Computed values

We ran DFT-PBE on ordered Ba0.5Sr0.5TiO3 (Pmm2, orthorhombic) (superlattice, 1/1 stacking) and found that its Sr–neighbour distance averaged over the 12 closest atoms is 2.802 angstrom.